Calculated properties

Formula	System	Method	Remark	ΔE$_{ads}$ (negative means binding) [eV]
acetylacetone (enol) adsorbed on hydroxylated monoclinic HfO2(001), with 7.6 bridging OH per nm²	not dissociated, surface concentration 0.95E14 cm-2	HSE06-D3//r2SCAN+rVV10	not checked against measurements; at best metastable, as a reacted form is lower in r2SCAN+rVV10	-1.19